DFT results

Cs2MnZnF6 (cesium manganese zinc fluoride) [No. 225], In incorporated on the Zn sublattice (In_Zn), on 1 of 4 sublattice sites by r2SCAN → maximum spin magnetic moment on a single atom 4.478 μB
Ca6ZrSe8 [Fm-3m], neutral Se vacancy (5-fold site), 30-atom cell by LDA → maximum spin magnetic moment on a single atom 0.000 μB
Sr2CuGe2O7 [No. 113], (1 0 0) surface plane, 12.4-Å-thick slab by r2SCAN → maximum spin magnetic moment on a single atom 0.654 μB
TlAgMnSnBr6 [No. 146] by PBEsol+SOC → maximum spin magnetic moment on a single atom 4.328 μB, maximum magnitude of the site-projected orbital moment 0.013 μB, mixing energy relative to Tl2MnSnBr6 and Ag2MnSnBr6 in the R-3 structure 20.55 meV atom⁻¹